DFT results

ZnRe2N4 (Pnnm) / r²SCAN / incompressibility 211 GPa